First-principles data

With r2SCAN on r2SCAN+rVV10 geometries, we obtain for a Ru atom (bonded to 4 C, and to 4 W of the surface) of intact adsorbed (benzene)(1,3-cyclohexadiene)ruthenium on bare W(110) (coverage 0.88 per nm²) (remark: partly dissociated, with a bond stretched by over 18%) a ground-state q_Bader(Ru) of -0.10 e, a Bader charge of Ru with the core hole (hole charge included) of -0.36 e and an increase in the adsorbate's Bader electron population with the core hole (an overestimate of the charge transfer) of 1.05.
With r2SCAN meta-GGA, we obtain for ruthenium interstitial in amorphous MgAl2O4 (defect charge +1, ensemble average over cells) (remark: a learned potential made the glass) a Bader net charge qB of Ru at the initial site of the migration path of 0.59 e, a total magnetisation at the starting point of the migration path of 3 μB, a d_min(Ru–X), X = any atom, migration initial state of 2.21 Å and an E_strain(IS) of the amorphous host, migration of 0.64 eV.
With r2SCAN on r2SCAN+rVV10 geometries, we obtain for a Ru atom (in HORu; bonded to O, and to O of the surface) of the adsorbed product of the step O-Ru(C5H5)* + H2O + H2O → O-Ru(OH)* + CpH + H2O (earlier: RuCp2 binds at O-H and loses Cp as CpH) on silanol-terminated SiO2 (α-cristobalite, (101) face) with 4.9 single ≡Si–OH sites per nm² (θ = 0.61 nm⁻²) (remark: the product may have lower forms; less sure, as electrons probably drifted into a level that the hole pulls down) a Bader charge of Ru with the core hole (hole charge included) of 1.19 e, a local spin moment ms(Ru) with the core hole present of 2.49 μB and an increase in the adsorbate's Bader electron population with the core hole (an overestimate of the charge transfer) of 0.67.
Calculations on a surface Ru atom (bonded to 9 Ru, and to Cl of the adsorbate; level with the adsorbate-free surface's top heavy atom; one of 2 alike) beside intact adsorbed PCl3 on bare Ru(0001) surface (θ = 0.99 nm⁻²) with r2SCAN on r2SCAN+rVV10 geometries (remark: at best metastable, as a reacted form is lower) yield a ground-state q_Bader(Ru) of 0.08 e and a Bader charge of Ru with the core hole (hole charge included) of -0.20 e.
With r2SCAN on r2SCAN+rVV10 geometries, we obtain for a Ru atom (in a molecule with no bond to the surface; bonded to 10 C) of intact adsorbed Ru(EtCp)2 on HfO2 (amorphous, 6.7 surface OH per nm²) (θ = 0.84 nm⁻²) (remark: one small patch, and a learned potential made the glass) a ground-state q_Bader(Ru) of 0.56 e, a Bader charge of Ru with the core hole (hole charge included) of 0.35 e and an increase in the adsorbate's Bader electron population with the core hole (an overestimate of the charge transfer) of 0.08.
Calculations on a Ru atom (bonded to 3 Ta of the surface) of reacted RuO4 (split into Ru (on Ta) and 4 × O (on Ta)) on bare θ-TaN(0001), ending in Ta (coverage 1.12 per nm²) with r2SCAN on r2SCAN+rVV10 geometries (remark: the surface is metastable, as it has a lower form; other products may be lower) yield a ground-state q_Bader(Ru) of -0.98 e, a Bader charge of Ru with the core hole (hole charge included) of -1.02 e and an increase in the adsorbate's Bader electron population with the core hole (an overestimate of the charge transfer) of 1.04.
With r2SCAN on r2SCAN+rVV10 geometries, we obtain for a surface Ru atom (bonded to H, 6 Al and 4 Ru, and to C and Pt of the adsorbate; 0.3 Å above the adsorbate-free surface's top heavy atom) beside intact adsorbed Pt(MeCp)Me3 on clean RuAl(110) slab (θ = 1.00 nm⁻²) (remark: partly dissociated, with a bond stretched by over 18%; at best metastable, as a reacted form is lower) a ground-state q_Bader(Ru) of -1.34 e and a Bader charge of Ru with the core hole (hole charge included) of -1.24 e.
With r2SCAN on r2SCAN+rVV10 geometries, we obtain for a Ru atom (in O4Ru; bonded to 4 O, and to N of the surface) of reacted RuO4 (split into O3Ru (on Ga and N) and O (on Ga)) on clean GaN(10-10) slab (θ = 1.01 nm⁻²) (remark: other products may be lower) a ground-state q_Bader(Ru) of 1.83 e.